Compound & Space group & Functional & States at the Fermi level per eV per atom of its element (V 3d) & States at the Fermi level per eV per atom of its element (Rh 4d) & States at the Fermi level per eV per atom of its element (Al 3p) \\
\hline
VRh₂Al₃ & P4/mmm & r2SCAN & 1.59 & 0.29 & 0.20 \\